Calculated properties

We ran ωB97M-V//r2SCAN+rVV10 on MoF6 adsorbed on bare monoclinic HfO2(001) (coverage 0.95 per nm², reacted: split into MoF4 (on Hf and O) and 2 × F (on Hf), 2 Mo-F bonds opened) (remark: not checked against measurements; the surface is metastable, as it has a lower form; other products may be lower) and found that its reactive adsorption energy from the gas (negative if exothermic) is -5.86 eV.

When SiBr4 adsorbed on bare monoclinic ZrO2(-111) (coverage 0.75 per nm², reacted: split into SiBr3 (on O and Zr) and Br (on Zr), 1 Br-Si bond opened) is calculated with HSE06-D3//r2SCAN+rVV10 (remark: not checked against measurements; other products may be lower), the reactive adsorption energy from the gas (negative if exothermic) is -3.49 eV.

When EtOH adsorbed on β-Si3N4(0001) with 6.0 Cl and 6.0 NH per nm² (coverage 0.67 per nm², reacted: split into C2H5O (on Si) and HCl (with Cl from the surface, unbound), 1 O-H bond opened) is calculated with ωB97M-V//r2SCAN+rVV10 (remark: not checked against measurements; other products may be lower), the reactive adsorption energy from the gas (negative if exothermic) is -0.63 eV.

When RuO4 adsorbed on H-terminated Ge(100)-(2×1) with one H per dimer atom (coverage 0.78 per nm², reacted: split into GeRuO3H (with GeH from the surface, on Ge) and O (on Ge), 1 Ru-O bond opened) is calculated with r2SCAN+rVV10 (remark: not checked against measurements; other products may be lower), the reactive adsorption energy from the gas (negative if exothermic) is -3.71 eV.

When H2 adsorbed on the clean Ni(111) surface (coverage 1.20 per nm², reacted: split into 2 × H (on Ni), 1 H-H bond opened) is calculated with vdW-DF2 (remark: the same calculation in r2SCAN+rVV10 missed its lab check; other products may be lower), the reactive adsorption energy from the gas (negative if exothermic) is -0.43 eV.

When OH adsorbed on GaN(0001), with three Cl for every four top Ga atoms (coverage 0.95 per nm², reacted: its O on 2 Ga, Cl came loose from the slab, and in the surface 3 Ga-Cl bonds opened) is calculated with r2SCAN+rVV10 (remark: not checked against measurements; the slab has an unscreened polarization field; other products may be lower), the reactive adsorption energy from the gas (negative if exothermic) is -1.83 eV.

We ran r2SCAN+rVV10 on SiH2I2 on the clean rutile TiO2(110) surface (coverage 0.87 per nm², reacted: split into SiH2I (on O and Ti) and I (on Ti), 1 I-Si bond opened) (remark: not checked against measurements; depends on the slab's thickness; other products may be lower) and found that its reactive adsorption energy from the gas (negative if exothermic) is -2.28 eV.

When zinc-blende ZnS(110) with one H2S per top-layer Zn, one in three split into SH and H, with adsorbed ZrCl4 (coverage 0.82 per nm², reacted: its Zr on 2 S, 1 of its Cl on 1 Zn, H2S came loose from the slab, and in the surface 1 S-Zn and 1 S-H bonds opened and 1 S-H bond formed) is calculated with HSE06-D3//r2SCAN+rVV10 (remark: not checked against measurements; other products may be lower), the reactive adsorption energy from the gas (negative if exothermic) is -1.45 eV.